First-principles data

1. monoclinic RhSb3Se6S2 (space group C2/m, monoclinic): HSE06+D3(BJ) (remark: doubtful: it includes the strain energy of another functional's geometry) excess enthalpy over a mechanical mixture of R-3m RhSb3S8 and R-3m RhSb3Se8 3.576 meV per atom
2. monoclinic RhSb3Se3S5 (space group Cm, monoclinic): SevenNet-0 (machine-learned potential) (remark: doubtful: it includes the strain energy of another functional's geometry) excess enthalpy over a mechanical mixture of R-3m RhSb3S8 and R-3m RhSb3Se8 0.105 meV per atom
3. monoclinic RhSb3Se4S4 (space group C2/m, monoclinic): DFT (LDA) (remark: doubtful: it includes the strain energy of another functional's geometry) excess enthalpy over a mechanical mixture of R-3m RhSb3S8 and R-3m RhSb3Se8 0.531 meV per atom